crystal; symmetry; functional; remark; total energy with respect to the C2/c structure [meV per atom]
AsS; Cmc2₁, #36; HSE06+D3(BJ); doubtful: it includes the strain energy of another functional's geometry; 286.1
KAlTe2; I4/mcm; PBEsol+D3; doubtful: it includes the strain energy of another functional's geometry; -48.16
Mg2Al; Cmcm; revTPSS; -; 1.23